Compound & Case & Method & Remark & Stable charge state at the VBM of amorphous InGaZnO$_4$ [e] & Stable charge q with the Fermi energy at the amorphous InGaZnO$_4$ conduction-band edge [e] \\
\hline
Zn substituting for Al near the a-Al$_2$O$_3$/a-InGaZnO$_4$ interface & 0.9 Å into the amorphous Al2O3 from interface 1, at a site bonded to 4 O & HISS & one site in one model; shallow levels aren't counted; includes a wider rearrangement of the stack & 1 & -1 \\